DFT results

## MgPt3Zn2 in P4/mmm
r2SCAN results
width of hyperbolic range: 0.00 eV
mean interband ε2 from 800 to 2500 nm: 21

## Ba3FeTc2O9 in P-3m1
r²SCAN+U results
net magnetic moment: 0.00 μB per atom

## LaNiAuGe2 in I-4m2
r2SCAN results
mean Bader basin volume (La): 21.6 Å³
mean Bader basin volume (Ni): 15.0 Å³
mean Bader basin volume (Au): 21.9 Å³
mean Bader basin volume (Ge): 18.5 Å³

## NiRh3As2 in Ibam
r2SCAN results
permittivity at 633 nm (ε1): 5.0
permittivity at 633 nm (ε2): 21

## CaMg8Zn4 in I4/mmm
r2SCAN results
width of hyperbolic range: 0.00 eV
mean interband ε2 from 800 to 2500 nm: 61

## LuNi2B2 in C2/c
r2SCAN results
electrons per atom (filled shells, B 2p): 2.7
band centre from the Fermi level (filled shells, B 2p): -4.37 eV

## Na2TeCl6 in R-3
r²SCAN + SOC results
valence spin splitting: 0.00 meV
valence spin splitting coefficient α: 0.00 eV Å
conduction spin splitting: 0.00 meV
conduction spin splitting coefficient α: 0.00 eV Å

## ScCo4Sn4Ge2 in I-42m
r2SCAN results
magnetisation: 0.067 T
spin polarisation at Fermi level: 13 %